We ran PBEsol on the (10-10) surface of Pd6SnTe2 (P-62m) (19.3 Å film) and found that its theoretical band gap is 0.00 eV.